DFT results

formula, space group, theory, result
AlLiSeS, "Cc, no. 9", DFT-r2SCAN, magnitude of e²qQ/h at the Al site 1.07 MHz; highest NQR transition frequency for Al 0.288 MHz; electric field gradient V_zz at Se -15.8 ×10²¹ V/m²; EFG asymmetry parameter η at the Se site 0.86; electric field gradient V_zz at S 6.62 ×10²¹ V/m²; EFG asymmetry parameter η at the S site 0.95
ZrTi2Ga4, I4/mmm, DFT-r2SCAN, magnitude of e²qQ/h at the Ti site 22.7 MHz; highest NQR transition frequency for Ti 4.87 MHz; electric field gradient V_zz at Ga -6.09 ×10²¹ V/m²; EFG asymmetry parameter η at the Ga site 0.61; magnitude of e²qQ/h at the Ga site 25.2 MHz; highest NQR transition frequency for Ga 13.3 MHz
Mn2Ni3Zn, P4/mmm, DFT-r2SCAN, magnitude of e²qQ/h at the Zn site 3.71 MHz; highest NQR transition frequency for Zn 1.11 MHz
C4H4Br2CuN8O6, "P21/c, no. 14", r2SCAN+rVV10, magnitude of e²qQ/h at the Br site 338 MHz; highest NQR transition frequency for Br 169 MHz
EuMgGe, Pnma, DFT-r2SCAN, magnitude of e²qQ/h at the Mg site 3.00 MHz; highest NQR transition frequency for Mg 0.879 MHz; electric field gradient V_zz at Ge 6.67 ×10²¹ V/m²; EFG asymmetry parameter η at the Ge site 0.40; magnitude of e²qQ/h at the Ge site 31.6 MHz; highest NQR transition frequency for Ge 5.20 MHz
Na4Au2BiSb, Amm2, r2SCAN+rVV10, magnitude of e²qQ/h at the Sb site 195 MHz; highest NQR transition frequency for Sb 57.7 MHz
K2PdS2O8, "P-1, no. 2", DFT-r2SCAN, magnitude of e²qQ/h at the S site 5.13 MHz; highest NQR transition frequency for S 2.77 MHz
ScZrTi, Cmcm, DFT-r2SCAN, magnitude of e²qQ/h at the Zr site 9.25 MHz; highest NQR transition frequency for Zr 2.47 MHz; electric field gradient V_zz at Ti 1.97 ×10²¹ V/m²; EFG asymmetry parameter η at the Ti site 0.04; magnitude of e²qQ/h at the Ti site 11.8 MHz; highest NQR transition frequency for Ti 2.53 MHz
Ni2LuB2, "C2/c, no. 15", DFT-r2SCAN, magnitude of e²qQ/h at the Ni site 9.87 MHz; highest NQR transition frequency for Ni 5.53 MHz; electric field gradient V_zz at B 0.87 ×10²¹ V/m²; EFG asymmetry parameter η at the B site 0.59; magnitude of e²qQ/h at the B site 0.851 MHz; highest NQR transition frequency for B 0.450 MHz
BiMoO4F, P21/c, DFT-r2SCAN, magnitude of e²qQ/h at the Mo site 1.99 MHz; highest NQR transition frequency for Mo 0.529 MHz; electric field gradient V_zz at F 6.72 ×10²¹ V/m²; EFG asymmetry parameter η at the F site 0.39
ScPd2Zn, I4/mmm, DFT-r2SCAN, magnitude of e²qQ/h at the Pd site 50.9 MHz; highest NQR transition frequency for Pd 15.3 MHz; electric field gradient V_zz at Zn -2.74 ×10²¹ V/m²; EFG asymmetry parameter η at the Zn site 0.00; magnitude of e²qQ/h at the Zn site 8.08 MHz; highest NQR transition frequency for Zn 2.42 MHz
BaSr2Ni, Pnna, DFT-r2SCAN, magnitude of e²qQ/h at the Sr site 23.4 MHz; highest NQR transition frequency for Sr 3.85 MHz; electric field gradient V_zz at Ni -1.09 ×10²¹ V/m²; EFG asymmetry parameter η at the Ni site 0.52; magnitude of e²qQ/h at the Ni site 4.28 MHz; highest NQR transition frequency for Ni 2.23 MHz
C17H13F4NO, "P-1, no. 2", r2SCAN+rVV10, magnitude of e²qQ/h at the N site 3.53 MHz; highest NQR transition frequency for N 2.94 MHz
Sc5Co2Ge, I4/mcm, DFT-r2SCAN, magnitude of e²qQ/h at the Ge site 19.4 MHz; highest NQR transition frequency for Ge 3.23 MHz
ThBeN2, "Cmcm, no. 63", DFT-r2SCAN, magnitude of e²qQ/h at the Th site 632 MHz; highest NQR transition frequency for Th 169 MHz
BaGeWO6, "P-31c, no. 163", DFT-r2SCAN, magnitude of e²qQ/h at the O site 2.66 MHz; highest NQR transition frequency for O 0.780 MHz
CrInO3, "R-3, no. 148", r2SCAN+U, magnitude of e²qQ/h at the Cr site 2.75 MHz; highest NQR transition frequency for Cr 1.38 MHz; electric field gradient V_zz at O -4.00 ×10²¹ V/m²; EFG asymmetry parameter η at the O site 0.61; magnitude of e²qQ/h at the O site 2.48 MHz; highest NQR transition frequency for O 0.699 MHz
Zn2Ag3Sr2, "C2/m, no. 12", DFT-r2SCAN, magnitude of e²qQ/h at the Zn site 15.0 MHz; highest NQR transition frequency for Zn 4.50 MHz
Ga2Co2La3, "Immm, no. 71", DFT-r2SCAN, magnitude of e²qQ/h at the Ga site 18.4 MHz; highest NQR transition frequency for Ga 9.39 MHz
VCr2Se4, "C2/m, no. 12", DFT-r2SCAN, magnitude of e²qQ/h at the V site 1.53 MHz; highest NQR transition frequency for V 0.307 MHz
Mg2La4Ca, "R-3m, no. 166", DFT-r2SCAN, magnitude of e²qQ/h at the Mg site 1.04 MHz; highest NQR transition frequency for Mg 0.311 MHz
RuCo3Hf4, "I4/mmm, no. 139", DFT-r2SCAN, magnitude of e²qQ/h at the Ru site 8.84 MHz; highest NQR transition frequency for Ru 2.65 MHz
Co2PdPt6, C2/m, DFT-r2SCAN, magnitude of e²qQ/h at the Pd site 49.6 MHz; highest NQR transition frequency for Pd 14.2 MHz
ScLa3Ge2, "Immm, no. 71", DFT-r2SCAN, magnitude of e²qQ/h at the Ge site 19.5 MHz; highest NQR transition frequency for Ge 3.25 MHz